Computed values

[HSE06 ΔSCF on r2SCAN+rVV10 geometries] AlN(0001) with a 3:4 ratio of adsorbed F to top-layer Al, S atom (bonded to H and C, and to Al of the surface; donating an H bond to F) of intact adsorbed EtSH, at a coverage of 1.00/nm² (remark: its lab check passed, but had no case like this; the slab has an unscreened polarization field; the slab's own field lowers the top's lines by roughly 0.55 eV against the substrate's; a bond of the surface opens): binding energy E_b of the sulfur 2p3/2 level with respect to the vacuum level of the surface without adsorbates (calibrated to one measured line) = 169.99 eV
[HSE06 ΔSCF on r2SCAN+rVV10 geometries] ZrO2(-111) (monoclinic, clean surface), S atom (bonded to 2 H, and to Zr of the surface; donating an H bond to O) of intact adsorbed H2S, at a coverage of 0.75/nm² (remark: its lab check passed, but had no case like this; at best metastable, as a reacted form is lower): binding energy E_b of the sulfur 2p3/2 level with respect to the vacuum level of the surface without adsorbates (calibrated to one measured line) = 168.83 eV
[HSE06 ΔSCF on r2SCAN+rVV10 geometries] anatase TiO2(001) hydroxylated to 4.7 terminal OH groups/nm², S atom (in SH; bonded to H, and to Ti of the surface; accepting an H bond from O) of the adsorbed product of the step OH* + H2S → SH* + H2O, at a coverage of 0.78/nm² (remark: its lab check passed, but had no case like this; the real surface's full reconstruction is left out; the product may have lower forms): binding energy E_b of the sulfur 2p3/2 level with respect to the vacuum level of the surface without adsorbates (calibrated to one measured line) = 167.50 eV
[PBEsol ΔSCF on r2SCAN+rVV10 geometries] Si0.5Ge0.5(100)-(2×1):H with one H per dimer atom, S atom (bonded to Si and Ge of the surface) of adsorbed atomic S, at a coverage of 0.82/nm² (remark: its lab check passed, but had no case like this; one random arrangement of the alloy; a bond of the surface opens): binding energy E_b of the sulfur 2p3/2 level with respect to the vacuum level of the surface without adsorbates (calibrated to one measured line) = 166.36 eV